Calculated properties

an As dangling bond (backed by one As, one Ga and one In) with Se in place of the As near the interface of Al2O3 on As-terminated In0.5Ga0.5As(001), 1.3 Å into the In0.5Ga0.5As from interface 2, the lower As-terminated (001) face of In0.5Ga0.5As against Al2O3 by r2SCAN (remark: one site in one model; one charge is only metastable; the same calculation in HSE06 missed its lab check) → defect transition level (0/-1) above EV of In₀.₅Ga₀.₅As 0.60 eV, defect transition level (0/-2) above EV of In₀.₅Ga₀.₅As 0.55 eV, defect transition level (-1/-2) above EV of In₀.₅Ga₀.₅As 0.49 eV